DFT-r2SCAN predicts that interstitial Pd in orthorhombic Zr2BN (space group #63) has a net cell magnetic moment change ΔM for one added Pd atom of 0.00 Bohr magnetons.